We ran r2SCAN with HSE06 band edges on sodium incorporated on the aluminum sublattice in Al3 N4 Y1 in Cm, no. 8 (ordered alloy, 2a site coordinated by 4 N at an average distance of 1.95 Å, under the growth conditions most favorable for this defect, Δμ_Na = 0 eV and Δμ_Al = -2.23 eV relative to the elemental phases) (remark: the host itself is unstable; the chemical potentials are unsure; not converged with the cell's size; not checked against measurements) and found that its ΔE$_f$(q = 0) with the Fermi energy at the VBM is 3.26 eV, its ΔE$_f$(q = -1) with the Fermi energy at the VBM is 4.51 eV, its ΔE$_f$(q = -2) with the Fermi energy at the VBM is 6.02 eV and its ΔH$_f$ (E$_F$ = E$_{VBM}$ + E$_g$/2) is 2.31 eV.

We ran HSE06 on copper incorporated on the scandium sublattice in C-type Sc$_2$O$_3$ (Wyckoff site 8a, coordination number 6 with O ligands, mean distance 2.12 Å, each chemical potential equal to the energy per atom of the pure element) (remark: a hybrid suits this metal reservoir poorly; not checked against measurements) and found that its ΔE$_f$(q = -2) with the Fermi energy at the VBM is 14.88 eV.

We ran HSE06 on interstitial molybdenum in tetragonal BaTiO$_3$ in P4mm, no. 99 (Δμ$_i$ = 0 for all elements, relative to the elemental phases) (remark: the perfect host is probably unstable at 0 K; a lower state may be missing; an unsure finite-size correction; a hybrid suits this metal reservoir poorly; not checked against measurements) and found that its ΔE$_f$(q = +6) with the Fermi energy at the VBM is -7.60 eV.

When interstitial copper in B1 N1 in F$\bar{4}$3m, no. 216 (under the most favourable growth conditions for the dopant, Δμ_Cu = 0 eV relative to the elemental phase) is calculated with r2SCAN with HSE06 band edges (remark: a lower state may be missing; the defect may not keep this charge in a larger cell; an unsure finite-size correction; not checked against measurements), the ΔE$_f$(q = +3) with the Fermi energy at the VBM is 10.35 eV.

When substitutional strontium in diamond-cubic Ge in Fd$\bar{3}$m, no. 227 (Δμ$_i$ = 0 for all elements, relative to the elemental phases) is calculated with HSE06 (remark: an unsure finite-size correction; not converged with the cell's size; not checked against measurements), the ΔE$_f$(q = 0) with the Fermi energy at the VBM is 2.50 eV and the ΔE$_f$(q = -1) with the Fermi energy at the VBM is 2.74 eV.

We ran r2SCAN with HSE06 band edges on interstitial chlorine in Al7 B1 N8 in Cm, no. 8 (ordered alloy, under the most favorable growth conditions for the defect, Δμ_Cl = -1.63 eV relative to the elemental phase) (remark: a lower state may be missing; the host itself is unstable; the chemical potentials are unsure; an unsure finite-size correction; not checked against measurements) and found that its ΔE$_f$(q = +4) with the Fermi energy at the VBM is 0.33 eV.

We ran r2SCAN+rVV10 with HSE06 band edges on bromine incorporated on the sulfur sublattice in 2H-MoS$_2$ in P6$_3$/mmc, no. 194 (under the most favourable growth conditions for the dopant, Δμ_Br = -1.3 eV and Δμ_S = -1.49 eV relative to the elemental phases) (remark: not checked against measurements) and found that its ΔE$_f$(q = +1) with the Fermi energy at the VBM is 0.57 eV, its ΔE$_f$(q = 0) with the Fermi energy at the VBM is 1.58 eV, its ΔE$_f$(q = -1) with the Fermi energy at the VBM is 2.97 eV and its ΔH$_f$ (E$_F$ = E$_{VBM}$ + E$_g$/2) is 1.31 eV.

We ran HSE06 on tungsten incorporated on the scandium sublattice in ordered Sc$_{0.125}$Al$_{0.875}$N in Cm, no. 8 (ordered compound, μ$_i$ set to the pure elements) (remark: a hybrid suits this metal reservoir poorly; not checked against measurements) and found that its ΔE$_f$(q = -1) with the Fermi energy at the VBM is 11.31 eV and its ΔE$_f$(q = -2) with the Fermi energy at the VBM is 16.31 eV.

When fluorine incorporated on the oxygen sublattice in monoclinic ZrO$_2$ (Wyckoff position 4e, coordinated by 3 Zr and 1 O at 2.21 Å on average, chemical potentials chosen to minimize the formation energy, μ_F = -4.97 eV and μ_O = -5.42 eV referenced to the elements) is calculated with r2SCAN with HSE06 band edges (remark: not checked against measurements), the ΔE$_f$(q = +1) with the Fermi energy at the VBM is -4.26 eV and the ΔH$_f$ (E$_F$ = E$_{VBM}$ + E$_g$/2) is -1.66 eV.

When lanthanum incorporated on the indium sublattice in wurtzite InN (growth conditions Δμ_La = -2.83 eV and Δμ_In = 0 eV, measured from the elemental solids or gases) is calculated with r2SCAN with HSE06 band edges (remark: an unsure finite-size correction; not checked against measurements), the ΔE$_f$(q = 0) with the Fermi energy at the VBM is 0.55 eV and the ΔH$_f$ (E$_F$ = E$_{VBM}$ + E$_g$/2) is 0.55 eV.

When C on As's site in In3AlAs4 in P-43m (an ordered alloy, in the growth that favours it most, with chemical potentials relative to the elements of 0 eV for C and -0.72 eV for As) is calculated with r2SCAN+rVV10 with HSE06 band edges (remark: not checked against measurements), the ΔE$_f$(q = -1) with the Fermi energy at the VBM is 2.76 eV and the ΔH$_f$ (E$_F$ = E$_{VBM}$ + E$_g$/2) is 2.24 eV.

When interstitial Cl in CaF2 in Fm-3m (in the growth that favours it most, with chemical potentials relative to the elements of -1.2 eV for Cl) is calculated with r2SCAN with HSE06 band edges (remark: a lower state may be missing; not checked against measurements), the ΔE$_f$(q = +1) with the Fermi energy at the VBM is 1.91 eV, the ΔE$_f$(q = 0) with the Fermi energy at the VBM is 5.08 eV, the ΔE$_f$(q = -1) with the Fermi energy at the VBM is 7.58 eV and the ΔH$_f$ (E$_F$ = E$_{VBM}$ + E$_g$/2) is 2.86 eV.

When interstitial nitrogen in 3C-SiC (under the most favourable growth conditions for the dopant, Δμ_N = -1.79 eV relative to the elemental phase) is calculated with r2SCAN with HSE06 band edges (remark: a lower state may be missing; not checked against measurements), the ΔE$_f$(q = +2) with the Fermi energy at the VBM is 4.31 eV, the ΔE$_f$(q = +1) with the Fermi energy at the VBM is 4.85 eV, the ΔE$_f$(q = 0) with the Fermi energy at the VBM is 6.10 eV, the ΔE$_f$(q = -1) with the Fermi energy at the VBM is 8.46 eV and the ΔH$_f$ (E$_F$ = E$_{VBM}$ + E$_g$/2) is 5.96 eV.

We ran r2SCAN with HSE06 band edges on interstitial Mo in B-Nb2O5 in C2/c (in the growth that favours it most, with chemical potentials relative to the elements of 0 eV for Mo) (remark: a lower state may be missing; not checked against measurements) and found that its ΔE$_f$(q = +3) with the Fermi energy at the VBM is -8.63 eV, its ΔE$_f$(q = +2) with the Fermi energy at the VBM is -5.64 eV, its ΔE$_f$(q = +1) with the Fermi energy at the VBM is -2.57 eV and its ΔE$_f$(q = 0) with the Fermi energy at the VBM is 0.78 eV.

We ran r2SCAN with HSE06 band edges on interstitial titanium in zinc-blende AlAs in F$\bar{4}$3m, no. 216 (under the most favourable growth conditions for the dopant, Δμ_Ti = -1.11 eV relative to the elemental phase) (remark: a lower state may be missing; an unsure finite-size correction; not checked against measurements) and found that its ΔE$_f$(q = +4) with the Fermi energy at the VBM is 0.70 eV and its ΔE$_f$(q = +3) with the Fermi energy at the VBM is 0.69 eV.

When nitrogen incorporated on the oxygen sublattice in YAG (Y$_3$Al$_5$O$_{12}$) in Ia$\bar{3}$d, no. 230 (under the most favourable growth conditions for the dopant, Δμ_N = -1.03 eV and Δμ_O = -4.18 eV relative to the elemental phases) is calculated with r2SCAN with HSE06 band edges (remark: an unsure finite-size correction; not checked against measurements), the ΔE$_f$(q = +5) with the Fermi energy at the VBM is -3.61 eV and the ΔE$_f$(q = +4) with the Fermi energy at the VBM is -3.46 eV.

When Sb on Li's site in ferroelectric LiNbO3 in R3c (in the growth that favours it most, with chemical potentials relative to the elements of 0 eV for Sb and -2.59 eV for Li) is calculated with r2SCAN with HSE06 band edges (remark: an unsure finite-size correction; not checked against measurements), the ΔE$_f$(q = +4) with the Fermi energy at the VBM is -11.86 eV and the ΔH$_f$ (E$_F$ = E$_{VBM}$ + E$_g$/2) is -1.80 eV.

We ran r2SCAN with HSE06 band edges on Li on Y's site in cubic Y2O3 in Ia-3 (on the 8a site with 6 O neighbours at a mean 2.28 Å, in the growth that favours it most, with chemical potentials relative to the elements of -2.47 eV for Li and -8.04 eV for Y) (remark: not checked against measurements) and found that its ΔE$_f$(q = +2) with the Fermi energy at the VBM is 2.08 eV, its ΔE$_f$(q = +1) with the Fermi energy at the VBM is 3.00 eV, its ΔE$_f$(q = -2) with the Fermi energy at the VBM is 6.60 eV and its ΔH$_f$ (E$_F$ = E$_{VBM}$ + E$_g$/2) is 0.95 eV.

We ran r2SCAN+rVV10 with HSE06 band edges on Ge on Te's site in 2H-MoTe2 in P63/mmc (in the growth that favours it most, with chemical potentials relative to the elements of 0 eV for Ge and -0.19 eV for Te) (remark: a lower state may be missing; the defect may not keep this charge in a larger cell; not checked against measurements) and found that its ΔE$_f$(q = -2) with the Fermi energy at the VBM is 3.67 eV.

We ran HSE06 on Ni on Ga's site in alpha-Ga2O3 in R-3c (with the pure elements as reservoirs) (remark: a hybrid suits this metal reservoir poorly; not checked against measurements) and found that its ΔE$_f$(q = -1) with the Fermi energy at the VBM is 4.46 eV.

We ran r2SCAN with HSE06 band edges on phosphorus incorporated on the oxygen sublattice in rock-salt MgO (under the most favourable growth conditions for the dopant, Δμ_P = -0.18 eV and Δμ_O = -4.7 eV relative to the elemental phases) (remark: not checked against measurements) and found that its ΔE$_f$(q = +2) with the Fermi energy at the VBM is 1.96 eV, its ΔE$_f$(q = +1) with the Fermi energy at the VBM is 3.54 eV, its ΔE$_f$(q = 0) with the Fermi energy at the VBM is 5.85 eV, its ΔE$_f$(q = -1) with the Fermi energy at the VBM is 9.19 eV and its ΔH$_f$ (E$_F$ = E$_{VBM}$ + E$_g$/2) is 5.85 eV.

When molybdenum incorporated on the indium sublattice in c-In$_2$O$_3$ (substituting at Wyckoff site 24d with 6 O around it at a mean 2.19 Å, best-case growth environment for doping, Mo and In chemical potentials -0.19 and -0.02 eV versus their elemental reservoirs) is calculated with r2SCAN with HSE06 band edges (remark: a lower state may be missing; not checked against measurements), the ΔE$_f$(q = +3) with the Fermi energy at the VBM is -6.73 eV, the ΔE$_f$(q = +2) with the Fermi energy at the VBM is -4.94 eV, the ΔE$_f$(q = +1) with the Fermi energy at the VBM is -2.51 eV and the ΔH$_f$ (E$_F$ = E$_{VBM}$ + E$_g$/2) is -2.82 eV.

We ran HSE06 on interstitial fluorine in anatase (TiO$_2$) (Δμ$_i$ = 0 for all elements, relative to the elemental phases) (remark: a lower state may be missing; not checked against measurements) and found that its ΔE$_f$(q = -1) with the Fermi energy at the VBM is 2.49 eV.

When interstitial chlorine in rhombohedral AlF$_3$ (under the most favourable growth conditions for the dopant, Δμ_Cl = -1.2 eV relative to the elemental phase) is calculated with r2SCAN with HSE06 band edges (remark: a lower state may be missing; an unsure finite-size correction; the guest may have taken a host atom's site; not checked against measurements), the ΔE$_f$(q = +3) with the Fermi energy at the VBM is 0.28 eV.

We ran r2SCAN with HSE06 band edges on carbon incorporated on the lithium sublattice in ferroelectric LiTaO$_3$ in R3c, no. 161 (under the most favourable growth conditions for the dopant, Δμ_C = 0 eV and Δμ_Li = -2.76 eV relative to the elemental phases) (remark: not checked against measurements) and found that its ΔE$_f$(q = +3) with the Fermi energy at the VBM is -6.97 eV, its ΔE$_f$(q = +2) with the Fermi energy at the VBM is -2.60 eV, its ΔE$_f$(q = +1) with the Fermi energy at the VBM is 1.14 eV and its ΔH$_f$ (E$_F$ = E$_{VBM}$ + E$_g$/2) is 1.18 eV.

When interstitial Al in beta-Si3N4 in P63/m (with the pure elements as reservoirs) is calculated with HSE06 (remark: a lower state may be missing; an unsure finite-size correction; not checked against measurements), the ΔE$_f$(q = -5) with the Fermi energy at the VBM is 29.44 eV.

When interstitial potassium in c-Si (under the most favourable growth conditions for the dopant, Δμ_K = -0.28 eV relative to the elemental phase) is calculated with r2SCAN with HSE06 band edges + a hydrogenic model with r2SCAN's band mass (remark: a lower state may be missing; not checked against measurements), the ΔE$_f$(q = 0) with the Fermi energy at the VBM is 5.17 eV.

We ran HSE06 on interstitial argon in B-Ta$_2$O$_5$ (Δμ$_i$ = 0 for all elements, relative to the elemental phases) (remark: a lower state may be missing; the guest may have taken a host atom's site; not checked against measurements) and found that its ΔE$_f$(q = +3) with the Fermi energy at the VBM is 0.03 eV.

We ran r2SCAN+rVV10 with HSE06 band edges on zinc incorporated on the antimony sublattice in rhombohedral Sb$_2$Te$_3$ in R$\bar{3}$m, no. 166 (under the most favourable growth conditions for the dopant, Δμ_Zn = -1.07 eV and Δμ_Sb = -0.33 eV relative to the elemental phases) (remark: an unsure finite-size correction; not checked against measurements) and found that its ΔE$_f$(q = -1) with the Fermi energy at the VBM is 0.50 eV and its ΔH$_f$ (E$_F$ = E$_{VBM}$ + E$_g$/2) is 0.29 eV.

When platinum incorporated on the aluminum sublattice in 2H-AlN (under the most favourable growth conditions for the dopant, Δμ_Pt = -0.25 eV and Δμ_Al = -2.23 eV relative to the elemental phases) is calculated with r2SCAN with HSE06 band edges (remark: an unsure finite-size correction; not checked against measurements), the ΔE$_f$(q = +3) with the Fermi energy at the VBM is 3.04 eV and the ΔE$_f$(q = -3) with the Fermi energy at the VBM is 16.94 eV.

We ran r2SCAN+rVV10 with HSE06 band edges on cobalt incorporated on the tungsten sublattice in 2H-WSe$_2$ (under the most favourable growth conditions for the dopant, Δμ_Co = -0.26 eV and Δμ_W = -0.95 eV relative to the elemental phases) (remark: not checked against measurements) and found that its ΔE$_f$(q = +1) with the Fermi energy at the VBM is 2.32 eV, its ΔE$_f$(q = 0) with the Fermi energy at the VBM is 2.44 eV, its ΔE$_f$(q = -1) with the Fermi energy at the VBM is 3.23 eV, its ΔE$_f$(q = -2) with the Fermi energy at the VBM is 4.31 eV, its ΔE$_f$(q = -3) with the Fermi energy at the VBM is 6.22 eV and its ΔH$_f$ (E$_F$ = E$_{VBM}$ + E$_g$/2) is 2.44 eV.

We ran r2SCAN with HSE06 band edges on Fe on Si's site in Si2ON2 in Cmc21 (in the growth that favours it most, with chemical potentials relative to the elements of 0 eV for Fe and -1.69 eV for Si) (remark: an unsure finite-size correction; not checked against measurements) and found that its ΔE$_f$(q = -2) with the Fermi energy at the VBM is 10.53 eV, its ΔE$_f$(q = -3) with the Fermi energy at the VBM is 17.47 eV and its ΔE$_f$(q = -4) with the Fermi energy at the VBM is 24.43 eV.